Simulation summary

1. Zr3Ta3Al2C4 (P3m1), neutral Al-on-Zr antisite (site 3 of 3), 36-atom cell: GGA-PBEsol mean density of states in a window of roughly ±0.4 eV centred on E_F 0.318 states/eV per atom
2. Co4Cu (R-3m), (0001) surface, 10.1 Å film: GGA-PBEsol mean density of states in a window of roughly ±0.2 eV centred on E_F 0.576 states/eV per atom, spin polarization around the Fermi energy -42.92 %, highest spin magnetic moment among all atomic sites 1.754 Bohr magnetons
3. GaCrV6 (Pm-3), Si_Ga, site fraction 1/4: r²SCAN lattice parameter a 4.705 Å, ⟨d⟩ from the doped site to its 12 NNs 2.615 Å, lattice volume change on a per-atom basis -0.546 %
4. Al2GaPdLa (Imm2), (100) slab, 8.6 Å thick film: r²SCAN calculated band-gap energy 0.00 eV
5. Mn2Fe3Co6Ge (Immm): PET-OMat-S (machine-learned potential) E_f -0.11 eV atom⁻¹
6. ordered In0.2Al0.8As0.4Sb0.6 (Cm): GGA-PBEsol R at 589 nm 40.24 %, 589 nm refractive index 4.333, optical constant k at λ = 589 nm 0.751, 193 nm refractive index 0.866, optical constant k at λ = 193 nm 2.263
7. ordered SnSe0.25Te0.75 (P2/c), V_Te⁰ (site 3 of 3), 32-site supercell: HSE calculated electronic gap between occupied and empty levels 0.000 eV
8. Sr2CuO3 (Immm), C substituting for O (next to 2 Cu), 6.67% C: r2SCAN+rVV10 mean density of states in a window of roughly ±0.4 eV centred on E_F 0.221 states/eV per atom
9. ordered AlTeCl0.5Br0.5 (Cm), V_Cl⁰, 36-site supercell, all Δμ = 0 relative to the elemental phases: MACE-MPA-0 (machine-learned potential) (remark: doubtful: it includes the strain energy of another functional's geometry) E_form 3.11 eV
10. Cu2TeCl6 (R-3): r2SCAN+D3(BJ) average volume per atom 23.5 Å^3/atom
11. PdRbCsSe2 (Imm2), (100) slab, 7.6 Å thick film: rev-vdW-DF2 ionization potential 2.82 eV
12. SiO2 (C2/m), Fe_Si (site 1 of 3), site fraction 1/12: HSE calculated widest gap in the density of states around E_F 2.061 eV, calculated electronic gap between occupied and empty levels 2.061 eV, M_tot per cell 4 Bohr magnetons, highest spin magnetic moment among all atomic sites 3.232 Bohr magnetons; vs expt.: undoped SiO2 (amorphous, fused silica): band gap = 8.9 eV